Simulation summary

When Mo5V2 (C2/m) is calculated with r²SCAN, the imaginary part of the interband dielectric function at 3 eV is 21 and the imaginary part of the interband dielectric function at 5 eV is 17.

We ran r²SCAN on Al6ScLa (P-6m2) and found that its imaginary part of the interband dielectric function at 0.5 eV is 62, its imaginary part of the interband dielectric function at 0.75 eV is 32, its imaginary part of the interband dielectric function at 1 eV is 40, its imaginary part of the interband dielectric function at 1.25 eV is 44, its imaginary part of the interband dielectric function at 1.5 eV is 35 and its imaginary part of the interband dielectric function at 2 eV is 35.